one Sb-for-Si substitution 1.9 Å deep in TaSi2(10-12) with Si termination by rev-vdW-DF2 (remark: this method missed its lab check on pure metals) → substitution energy (Sb taken from gaseous SbH3 minus 3/2 H2, Si returned to solid Si) 0.08 eV, segregation energy (from the like site 4.2 Å deep, negative if this site is favored) -0.12 eV